Simulation summary

| crystal | space group | system | functional | result |
|---|---|---|---|---|
| AgAu3Sc2In2O8 | C2/m | - | r²SCAN | average volume per atom 14 Å³/atom |
| Hf5O2 | C2/c | - | r²SCAN | shear modulus G 96 GPa; modulus of elasticity in tension 241 GPa |
| Ti5ON3 | R3m | - | r²SCAN | K0 239 GPa |
| Ti3Mo2GeC4(0001) | P63/mmc | - | r²SCAN | E_vac − EF 5.0 eV |
| Cu3Cd2Al3Te6Se2 | P2 | - | r²SCAN | formation energy -0.5 eV/atom |
| Li4TaN3 | Ibca | - | r²SCAN | K0 90 GPa |
| Ni9Pt | P4/nmm | - | r²SCAN | ρ 10.79 g cm⁻³; formation energy with respect to competing phases 61 meV atom⁻¹; cohesive energy (E_coh) 4.73 eV/atom; DOS(EF) 1.22 per eV per atom |
| sodium bismuth sulfide | Fdd2 | - | r2SCAN+rVV10 | ρ 5.24 g cm⁻³; formation energy with respect to competing phases 18 meV atom⁻¹; cohesive energy (E_coh) 3.33 eV/atom |
| Li2Nb4O11 | C2/c | - | HSE | calculated smallest direct gap 4.43 eV; calculated Eg (with SOC) 4.19 eV; ρ 4.59 g cm⁻³; formation energy with respect to competing phases 41 meV atom⁻¹ |
| AgV2O6 | P-1 | - | r2SCAN+U | average volume per atom 12 Å³/atom |
| RhTi3V4S14 | P1 | (001) surface | RPBE | hydrogen adsorption energy calculated with the RPBE functional -0.05 eV |
| TaBe | Cmcm | (041) surface | r²SCAN | surface formation energy 3.2 J/m² |